DFT (LDA) run on Ge2As2O [No. 36] finished: transverse speed of sound in a polycrystal = 2.112 km/s, elastic Debye temperature = 256.6 K